r2SCAN+rVV10 run on a-SiO2 (normal density, bond-switching model), reaction Si-O + HF → Si-F + H-O of one molecule with one Si-O bond, for one 1.62 Å Si–O bond chosen for its low-energy transition state, attacked Si coordinated by 4 O, leaving O by 2 Si, Si–O–Si angle 122° (remark: barely checked against measurements; the glass is a bond-switching model; probably about 0.2 eV too low, to judge by coupled cluster on molecules; the attacked bond doesn't fully break) finished: ETS (vs. free gas + empty glass) = 0.11 eV, activation barrier ΔE‡ referenced to the molecule's most stable precursor state at the bond = 0.62 eV
rev-vdW-DF2//r2SCAN+rVV10 run on bare Ru(0001), reaction [C4H7O]* + HfCp(NMe2)3 → NMe2* + [C4H7O]Hf(C5H5)(NMe2)2* (HfCp(NMe2)3 = (cyclopentadienyl)tris(dimethylamido)hafnium) at a full inhibitor layer of butanal (bound by butanal → C4H7O* + ½ H2; 3.8 per nm²), 1.57 nm² cell (remark: not checked against measurements; an unconfirmed saddle) finished: saddle-point energy relative to the isolated reactants = 2.23 eV, ΔE‡ (from the adsorbed state) = 2.81 eV